Task: estimate the optB88-vdW result for the cubic HfZrMoZn(110) surface (space group F4̄3m, no. 216) (7.0-Å-thick slab) (remark: doubtful: it includes the strain energy of another functional's geometry).
Answer: γ_surf 1.94 J/m^2

Task: estimate the DFT (r2SCAN) result for a neutral vacancy on the silicon sublattice (next to 4 Co, 2 Ni and 2 Si) in monoclinic Co₂Ni₂GeSi₃ (space group Pm, no. 6) (32-site supercell).
Answer: density of states within about 0.4 eV of the Fermi energy 0.401 states/eV per atom

Q: What does HISS give for the monoclinic GdO₂(010) surface (space group C2/m, no. 12) (5.8-Å-thick slab)?
A: The calculated band gap is 4.33 eV.

Q: What does PET-OMat-S (machine-learned potential) give for Ti substituting for As in BaZrAs2O8 (space group P-3) (1 in 6)?
A: The substitutional energy is -3.68 eV.

Q: What does HISS give for tetragonal Ir₄CuGa₃ (space group I4/mmm, no. 139)?
A: The density of states within about 0.2 eV of the Fermi energy is 0.190 states/eV per atom.

Task: estimate the DFT (r2SCAN) result for the hexagonal SrCuGe(112̄0) surface (space group P6₃/mmc, no. 194) (8.3-Å-thick slab).
Answer: work function Φ 3.50 eV

Q: What does HISS give for CdSnZnO3 (space group P21/m)?
A: The calculated direct gap E_g,dir is 3.035 eV and the harmonic mean of the directional hole effective masses is 1.206 m_e.

Task: estimate the r2SCAN+rVV10 result for a neutral molybdenum self-interstitial in trigonal TaMo₃S₇Te (space group P3m1, no. 156) (36-site supercell).
Answer: density of states within about 0.4 eV of the Fermi energy 0.253 states/eV per atom

Task: estimate the MS0 result for trigonal TaW₃S₇Te (space group P3m1, no. 156).
Answer: density of states within about 0.4 eV of the Fermi energy 0.226 states/eV per atom

Task: estimate the optPBE-vdW result for the monoclinic SnTe₅(100) surface (space group P2/m, no. 10) (16.4-Å-thick slab) (remark: doubtful: it includes the strain energy of another functional's geometry).
Answer: γ_surf 0.40 J/m^2

Q: What does hybrid DFT (HSE06) give for a neutral vacancy on the bismuth sublattice in cubic Bi₂Pd (space group Pa3̄, no. 205) (24-site supercell)?
A: The density of states within about 0.4 eV of the Fermi energy is 0.432 states/eV per atom.

Q: What does hybrid DFT (HSE06) give for Ir4Cd3Si (space group Fmmm)?
A: The density of states within about 0.4 eV of the Fermi energy is 0.265 states/eV per atom.